First-principles data

SiGe3C2O4 [C2] by optB88-vdW (remark: doubtful: it includes the strain energy of another functional's geometry) -> energy of mixing ΔE_mix (reference states: Ge2CO2 and Si2CO2, both in space group I-4m2) -3.785 meV per atom